YAlCO (R$\bar{3}$m) by LDA => theoretical smallest valence-to-conduction band gap at the same k-point 1.047 eV
C$_{2}$Cl$_{4}$N$_{3}$P (Cmcm), external pressure of 2 GPa by DD-PBE0 => theoretical smallest valence-to-conduction band gap at the same k-point 5.978 eV
AsIn$_{2}$AlO$_{6}$ (R3) by HSE06 => theoretical smallest valence-to-conduction band gap at the same k-point 3.992 eV
Mg2BeZn2Te5 (I-4m2) by HSE06 => theoretical smallest valence-to-conduction band gap at the same k-point 2.747 eV
anti-K2NiF4-type Ca$_{4}$As$_{2}$O by evGW0@r2SCAN => theoretical smallest valence-to-conduction band gap at the same k-point 2.941 eV
P2-NaCoO$_{2}$ (P6$_{3}$/mmc), [1$\bar{1}$00], [0001] shear strain component = +3% by HSE06 (remark: doubtful: two programs disagree under PBEsol) => theoretical smallest valence-to-conduction band gap at the same k-point 4.170 eV
monoclinic Ba2AlSnP (P21/m, No. 11) by HSE06 => theoretical smallest valence-to-conduction band gap at the same k-point 0.834 eV
PbBPO$_{5}$ (P3$_{1}$21), +2.4% (10$\bar{1}$0) biaxial strain by HSE06 => theoretical smallest valence-to-conduction band gap at the same k-point 5.927 eV, median of the energy distribution of optical transitions 11.61 eV
KHSO$_{3}$ (P$\bar{1}$) by HSEsol => theoretical smallest valence-to-conduction band gap at the same k-point 6.432 eV
Ca$_{4}$Zr$_{3}$O$_{10}$ (I4/mmm), external pressure of 4 GPa by r2SCAN+rVV10 => theoretical smallest valence-to-conduction band gap at the same k-point 4.036 eV
ZnSe (P4$_{2}$/mnm) by mBJ => theoretical smallest valence-to-conduction band gap at the same k-point 2.938 eV [measured: ZnSe (zincblende, F-43m): band gap = 2.7 eV (298 K)]
K$_{3}$TaSe$_{4}$ (I$\bar{4}$2m) by PBEsol => theoretical smallest valence-to-conduction band gap at the same k-point 2.443 eV
BaSrSc$_{4}$O$_{8}$ (P1) by HSE06 => theoretical smallest valence-to-conduction band gap at the same k-point 5.327 eV
RbKPb$_{2}$P$_{2}$ (P3m1) by HSE06 => theoretical smallest valence-to-conduction band gap at the same k-point 0.975 eV, hole eff. mass (directional harmonic avg.) 0.462 m_e
CsKSe (P4/nmm), same cell size and shape as CsTlSe by HSE06 => theoretical smallest valence-to-conduction band gap at the same k-point 2.952 eV, hole eff. mass (directional harmonic avg.) 1.599 m_e, median of the energy distribution of optical transitions 6.445 eV
SrPbGeSe$_{4}$ (Ama2) by HSE06 => theoretical smallest valence-to-conduction band gap at the same k-point 2.350 eV, median of the energy distribution of optical transitions 5.223 eV